Calculated properties

[optB88-vdW//rev-vdW-DF2] Ni3Si2 (space group Cmcm): formation energy per atom = -0.43 eV atom⁻¹ [measured: Ni3Si2 (Cmc21): formation enthalpy -232.3 kJ/mol (298 K)]
[r2SCAN] O at an interstitial site in amorphous InGaZnO4 formed by cooling at 270 K/ps, at a site where it rests at charge 0 as a peroxide ion, with O bonded to Ga at 1.90 Å, Ga at 2.04 Å, and O bonded to In at 2.31 Å, Zn at 2.31 Å, In at 2.63 Å, Fermi level at the conduction band minimum, against ½O2 (remark: a learned potential made the glass; not checked against measurements, and a related check on crystals missed; one site in one model): energy required to form the defect in charge state 0 = 0.68 eV, energy required to form the defect in charge state -2 = -0.81 eV